First-principles data

compound, system, functional, d_min(Re–Re) [angstrom], Re-Re bond length (max) [angstrom]
clean Re(0001) surface, surface Re atom (bonded to 9 Re; level with the surface's top heavy atom; one of 16 alike), r²SCAN+rVV10, 2.63, 2.75